## In2VSe4 (P-3m1, trigonal)
DFT-HSE06 results
theoretical band-gap energy: 0.92 eV

## Fe4Pt5 (I4/mmm, tetragonal)
DFT-r2SCAN results
theoretical band-gap energy: 0.00 eV

## LiSrSb (Pnma, orthorhombic)
r2SCAN+rVV10 results
net magnetization: 0.00 μB/atom

## FeB-type MnB (Pnma, orthorhombic)
DFT-r2SCAN results
density: 6.56 g/cm3
ΔE vs. competing phases: -81 meV per atom
atomisation energy per atom: 5.18 eV/atom
electronic density of states at the Fermi level N(EF): 0.19 per eV per atom
lab value: density = 6.45 g/cm³ (FeB type, directly measured, not X-ray, direct density measurement)

## ThNiIn (P-62m, hexagonal)
r2SCAN+rVV10 results
density: 10.62 g/cm3
ΔE vs. competing phases: -31 meV per atom
atomisation energy per atom: 5.16 eV/atom
electronic density of states at the Fermi level N(EF): 0.49 per eV per atom

## SmPt2Si2 (P4/nmm, tetragonal), (112)-oriented surface
DFT-r2SCAN results
electron work function: 4.14 eV

## Sc7V9O24 (P1, triclinic)
r2SCAN+U results
bulk modulus B0: 196 GPa

## Cr3PdN (P-4m2, tetragonal)
the RPA on formation and cohesion (on r2SCAN's orbitals) results
cohesive energy E_coh from ACFDT-RPA: 4.15 eV/atom
RPA-calculated E_form: -0.306 eV/atom

## Sr2MnTeO6 (P21/c)
the RPA on the spins' coupling (on r2SCAN+U's orbitals) results
RPA ferromagnetic stabilization energy: -16 meV per magnetic atom

## VRe2O9 (Cmc2_1, orthorhombic)
r2SCAN+rVV10 results
density: 5.29 g/cm3
ΔE vs. competing phases: 15 meV per atom
atomisation energy per atom: 5.81 eV/atom

## Sr2CeTaO6 (C2/m, monoclinic)
r2SCAN+U results
density: 6.56 g/cm3
ΔE vs. competing phases: 14 meV per atom

## Sb2TeI (R-3m, rhombohedral)
r2SCAN+rVV10 results
E_f: -0.18 eV/atom

## KH2AsO4 (Fdd2, orthorhombic)
DFT-r2SCAN results
density: 2.86 g/cm3
ΔE vs. competing phases: -30 meV per atom
atomisation energy per atom: 3.94 eV/atom
lab value: KH2AsO4 (I-42d): density = 2.85 g/cm³

## Tm3RhO6 (R-3)
DFT-r2SCAN results
bulk modulus B0: 174 GPa

## Ca5V3O12 (Pnma)
r2SCAN+U results
remark: the magnetic order is undecided
site magnetic moment (max.): 0.38 Bohr magnetons
μ0M: 0.04 T
magnitude of the spin polarization at the Fermi level: 100 %
magnetic energy difference ΔE = E_other − EFM (lowest-energy other order): 0.0 meV per magnetic atom

## Ag2Au3 (P4/m, tetragonal), (100)-oriented surface
DFT-r2SCAN results
E_surf: 1.10 J/m²